Computed values

Compound & Symmetry & Theory & Bulk modulus B [GPa] \\
\hline
AlLa3Y2 & P4/mmm & GGA-PBEsol & 38 \\
Al$_{3}$CoCu$_{3}$Ni$_{2}$Zn$_{3}$ & No. 35 & GGA-PBEsol & 152 \\
CdCl$_{6}$RbSb & No. 149 & PET-OMat-S+D3(BJ) (machine-learned potential) & 15 \\
Ag$_{4}$CuPt & No. 12 & LDA & 166 \\
CdKNaS$_{4}$Sn & No. 82 & GGA-PBEsol & 26 \\
CdMgSe$_{3}$Zn & No. 1 & r²SCAN & 55 \\
Au$_{2}$S$_{3}$SeSiSr & No. 1 & GGA-PBEsol & 31 \\
CuHf$_{4}$N$_{2}$Zn & No. 187 & PET-MAD-S 1.6 (machine-learned potential) & 141 \\
Ca$_{2}$CoPt$_{3}$ & No. 12 & GGA-PBEsol & 136 \\
Y3BiSe4F4 & P3m1 & rVV10 & 71 \\
C$_{2}$HfN$_{2}$V$_{3}$ & No. 156 & MACE-MPA-0 (machine-learned potential) & 265 \\
Au$_{4}$CaLaPd$_{6}$ & No. 71 & MACE-MPA-0 (machine-learned potential) & 108 \\
Pt2CuAl & Pmmm & GGA-PBEsol & 220 \\
MoP$_{4}$Ta$_{2}$Zr & No. 156 & PET-MAD-S 1.6 (machine-learned potential) & 155 \\
AgAlHg$_{2}$S$_{4}$ & No. 121 & GGA-PBEsol & 66 \\
BrClCsHgI & No. 11 & PET-MAD-S 1.6 (machine-learned potential) & 7 \\